| compound | space group | system | theory | remark | result |
|---|---|---|---|---|---|
| Ru(acac)3 adsorbed on Ru(10-15) | - | acac: acetylacetonate | rev-vdW-DF2 | - | change in zero-point vibrational energy (ZPVE) upon adsorption -0.08 eV; adsorbate net charge from Bader charge analysis -1.21 e; change in work function due to adsorption of one adsorbate per 1.69 nm² -1.26 eV; highest harmonic vibrational frequency of the adsorbate 3108 cm⁻¹ |
| intermediate of the gas-phase reaction Hf(CH3O)3Cp + cyclo[OSiH2OSiH2] → Hf(OSiH2OSiH2OCH3)(CH3O)2Cp | - | singlet, with both the old and the new bonds; second reactant: a molecular model of a siloxane ring of two Si; surface modeled: silica | ωB97X-D3(BJ) | - | S_rel (298 K, 1 bar, separated reactants as zero) -194.3 J/(mol K); net charge of the first reactant fragment from Hirshfeld population analysis 0.16 e |
| HfO2 | Pca2_1, orthorhombic | copper in an interstitial position (Cu_i), at the global minimum of its migration energy profile | DFT (r2SCAN) | not checked against measurements | lowest principal value of the elastic dipole tensor for q = +1, E_F = E_VBM (positive = expansive) 10.1 eV; intermediate principal double-force moment of the defect (elastic dipole, positive = expansive), charge +1, Fermi level at the top of the valence band 10.8 eV; highest elastic dipole principal value for the defect with charge +1, Fermi level at the top of the valence band (expansion positive) 16.2 eV |
| amorphous Al2O3 with 7.2 OH per nm² | - | surface Al atom (bonded to 5 O, and to O of the adsorbate; 1.9 Å below the adsorbate-free surface's top heavy atom) beside intact adsorbed tBuOH, coverage 0.90 per nm² | HSE06 ΔSCF on r2SCAN+rVV10 geometries | one small patch, and a learned potential made the glass; the surface is metastable, as it has a lower form | Al 2p3/2 chemical shift referenced to the substrate's own Al 2p3/2 line 0.80 eV |
| rutile TiO2 | P42/mnm | Ag on Ti's site, net spin 1 μB at charge -2 and 0 μB at charge -3 | HISS | depends on the cell's size; such values missed their lab check | vertical transition energy for radiative electron capture, initial charge state -2 0.79 eV; vertical optical ionization energy, electron to the conduction band, initial charge state -3 2.67 eV |
| zinc blende AlN with Mg on 12.5% of the cation sites and Si on 12.5% of the cation sites | - | stress-free, one quasi-random Al36Mg6Si6N48 cell | DFT-PBEsol | not checked against measurements | cell length a 4.386 angstrom |
| gas-phase dissociation ScH(NHMe)2 → Sc(NHMe)2 + H | - | - | r2SCAN-D4//ωB97X-D3(BJ) | not checked against measurements | dissociation energy at 0 K 3.09 eV |
| gaseous Rh(MeCp)(CO) | - | name: carbonyl(methylcyclopentadienyl)rhodium | r2SCAN-D4//ωB97X-D3(BJ) | not checked against measurements; a ground state's spin is unsure | IP_vert 6.73 eV; adiabatic ionisation energy 6.64 eV; electron affinity (vertical) 1.18 eV; adiabatic electron affinity 1.55 eV |
| pseudomorphic Rh/ML-WS2, where ML denotes a single layer of WS2 | - | - | DFT-PBEsol | the same calculation in r2SCAN+rVV10 missed its lab check on wetting | layer 1 addition energy per atom, relative to the equilibrium bulk metal (negative: wets) 1.94 eV; ΔE_f (ML 2) per atom vs. unstrained bulk metal 1.04 eV; ΔE_f (ML 3) per atom vs. unstrained bulk metal 0.55 eV; surface energy change Δγ at 1 ML, with the film metal referenced to its bulk 3.63 J m-2; E_b(1 ML) = (E_slab + N E_atom − E_ML/slab)/N 4.73 eV |
| pristine β-Si3N4(0001) | - | Cl atom (bonded to Si, and to Si of the surface; Cl-Si 2.20 Å, Cl-surface Si 2.26 Å; one of 2 alike) of intact adsorbed SiCl4, adsorbate coverage of 0.67 per nm² | HSE06 ΔSCF on r2SCAN+rVV10 geometries | not checked against measurements; the surface is metastable, as it has a lower form; at best metastable, as a reacted form is lower | ΔBE(Cl 2p3/2) vs. Cl bonded to Si in SiCl4(g) -0.10 eV |
| InGaZnO4 with an amorphous structure | - | O atom (bonded to 1 In, 1 Ga and 1 Zn; 2.78 Å from the defect) at interstitial H (charge +1; as a hydroxyl; nearest metals Zn at 2.5 Å, Zn at 2.5 Å, In at 2.6 Å, Zn at 2.7 Å and Ga at 3.1 Å) | DFT (r2SCAN) | such values missed their lab check; a learned potential made the glass; includes a lasting rearrangement of the glass | ¹⁷O quadrupolar coupling constant C_Q 4.78 MHz; η (EFG) 0.35 |
| reaction Ni(EtCp)* + H* → Ni* + EtCpH* on Si-terminated NiSi2(111) | - | EtCpH: 1-ethylcyclopentadiene | harmonic transition-state theory on rev-vdW-DF2 | this method missed its lab check on barriers; the path may rise further; only an estimate, as no saddle converged | log10 of the forward reaction rate per site in s⁻¹ at unit coverages and 200 °C -0.6; log10 of the forward reaction rate per site in s⁻¹ at unit coverages and 300 °C 1.8; log10 of the forward reaction rate per site in s⁻¹ at unit coverages and 400 °C 3.6; log₁₀(k_−1/s⁻¹), reverse step, per site with θ = 1 for each reacting adsorbate, T = 300 °C 4.3 |
| a-InGaZnO (In:Ga:Zn = 1:3:2) | - | Ga atom (bonded to 4 O; 3.98 Å from the defect) at interstitial H (charge -1; as H on metal; nearest metals Zn at 1.7 Å, Zn at 1.7 Å, Ga at 2.8 Å, Ga at 3.0 Å and Ga at 3.4 Å) | DFT (r2SCAN) | such values missed their lab check; a learned potential made the glass; usually not the lowest form at this charge | quadrupole interaction constant C_Q of the ⁷¹Ga nucleus 17.6 MHz; η (EFG) 0.68 |
| the reaction Rh(hfac)* + O* → Rh(CF3C(O)CC(CF3)O)* + OH* on Rh(111) | - | hfac: hexafluoroacetylacetonate | optB88-vdW//rev-vdW-DF2 | this method puts whole depositions too far uphill | energy change of the surface reaction, each species adsorbed on its own 0.32 eV |
| gaseous Ir(PF3) | - | name: (trifluorophosphine)iridium | B2GP-PLYP-D3(BJ)//ωB97X-D3(BJ) | not checked against measurements; includes a large, rough spin-orbit shift; a ground state's spin is unsure | adiabatic electron affinity 1.44 eV; anion vertical electron detachment energy (VEDE) 1.65 eV |
| decomposition of adsorbed SiI2OCH(CH2N(CH3)2)(CH3) to adsorbed SiIOCH(CH2N(CH3)2)(CH3) and adsorbed I over the Ni/Si-terminated (111) surface of NiSi | - | - | r2SCAN+rVV10//rev-vdW-DF2 | the same calculation in rev-vdW-DF2 missed its lab check | reaction barrier measured from the adsorbed reactant 0.11 eV |